tetragonal SrScSb in P4/nmm | r2SCAN+rVV10 | mean interband ε2 from 800 to 2500 nm: 12
rhombohedral Rb₂ZnGeCl₆ in R3̄ | r2SCAN+rVV10 | formation energy: -1.7 eV per atom
monoclinic MnGeO₂Br in P2₁/m | r2SCAN+U+rVV10 | hole mass (along b): 2.9 m_e | hole mass (at 3° from the normal to the ab plane): 6.5 m_e | hole mass (at 3° from a): 8.1 m_e
Ni2In-type Cu₂In | DFT (r2SCAN) | unscreened plasma energy of free electrons: 7.61 eV | least unscreened plasma energy over polarisations: 6.76 eV | lowest plasmon: 12.65 eV | plasmonic quality −ε1/ε2 at 633 nm: 0.17 | sunlight absorbed by an opaque piece: 29 % | daylight through a 10 nm film: 14 %
TcF6 in Pnma | hybrid DFT (HSE06) | computed band gap: 1.8 eV
monoclinic CuNiTe₄ in C2/m | DFT (r2SCAN) | plasma frequency: 4.73 eV | rms Fermi velocity: 6.85 ×10⁵ m/s | resistivity times mean free path: 15.9 ×10⁻¹⁶ Ω m² | lowest plasma frequency: 3.69 eV | highest plasma frequency: 5.31 eV | resistivity times mean free path along best axis: 12.8 ×10⁻¹⁶ Ω m²
tetragonal Ba₂ScO₃Br in P4/nmm | DFT (r2SCAN) | shear modulus: 35.1 GPa | Young's modulus: 86.5 GPa | Poisson ratio: 0.23 | density: 5.38 g/cm³ | hydrostatic bulk modulus: 46.7 GPa | universal anisotropy index: 1.3
monoclinic Ca₄Pt₂Zn₃ in C2/m | DFT (r2SCAN) (remark: metallic, and in good metals electrons carry most of the heat) | bulk over shear modulus: 2.02 | longitudinal sound speed: 3.62 km/s | transverse sound speed: 1.98 km/s | mean sound speed: 2.21 km/s | Debye temperature: 229 K | minimum lattice thermal conductivity: 0.51 W/(m K)
monoclinic Sn₃Se₂S₂ in C2/m | r2SCAN+rVV10 | elastic constant (C11): 84.2 GPa | elastic constant (C12): 36.7 GPa | elastic constant (C13): 15.6 GPa | elastic constant (C22): 102 GPa | elastic constant (C23): 15.9 GPa | elastic constant (C33): 42.5 GPa
hexagonal ScPd₅ in P6̄2m | DFT (r2SCAN) | volume: 15 Å³ per atom
rhombohedral Na₂TlPuF₆ in R3 | DFT (r2SCAN) | computed least direct gap: 1.24 eV | computed band gap with spin-orbit coupling: 1.06 eV
C10H6N8 in P21/c | r2SCAN+rVV10 | mean Bader basin volume (C): 8.5 Å³ | mean Bader basin volume (H): 6.0 Å³ | mean Bader basin volume (N): 14.5 Å³
CsPuH2F6 in C2/c | r2SCAN shifted to the HSE06 gap | refractive index at long wavelengths: 1.46 | electronic permittivity: 2.14 | refractive index at 589 nm: 1.47 | birefringence at long wavelengths: 0.045 | birefringence at 589 nm: 0.046 | Abbe number: 80
monoclinic LiSrLuS₃ in C2/m | DFT (r2SCAN) | elastic constant (C44): 39.9 GPa | elastic constant (C55): 38.5 GPa | elastic constant (C66): 38.9 GPa | elastic constant (C15): -1.8 GPa | elastic constant (C25): -1.6 GPa | elastic constant (C35): 2.4 GPa
monoclinic C₈H₂₀F₄O₄Te in P2₁ | r2SCAN+rVV10 | hole mass (along b): 7.7 m_e | hole mass (at 7° from the normal to the bc plane): 16 m_e | hole mass (at 7° from c): 40 m_e
orthorhombic TiWB₄ in Immm | DFT (r2SCAN) | permittivity at 633 nm (ε1): -15 | permittivity at 633 nm (ε2): 21